DFT results

[DD-r2SCAN] diamond cubic Si (space group Fd-3m), Te on Si's site next to interstitial C, net spin 1 μB at charge +1 and 0 μB at charge 0: transition level above valence band (+1/0) = 0.60 eV, transition level below conduction band (+1/0) = 0.55 eV
[HSE06 on r2SCAN geometries] amorphous InGaZnO4, O atom (neighbours Ga at 1.84 Å (which has 4 O), Ga at 1.90 Å (4 O), In at 2.24 Å (4 O); 3.72 Å from the defect) at an O vacancy holding one H (charge 0; as H on metal; the missing O was bonded to 3 In and 1 Zn; nearest metals Zn at 1.8 Å, In at 1.9 Å, In at 2.3 Å, In at 2.3 Å and Ga at 3.5 Å) (remark: not checked against measurements; a learned potential made the glass; it may ionize in a larger cell; this form is never the stable one in HSE06): isotropic ¹⁷O hyperfine coupling = -64.6 MHz, principal ¹⁷O hyperfine value (smallest in size) = -58.3 MHz, principal ¹⁷O hyperfine value (middle in size) = -58.4 MHz, principal ¹⁷O hyperfine value (largest in size) = -77.0 MHz